Calculated properties

## the reaction CH2C(O)O* + O* → CHC(O)O* + OH* on Ru(10-15)
optB88-vdW//rev-vdW-DF2 results
remark: not checked against measurements
reaction energy (each species adsorbed separately): 0.45 eV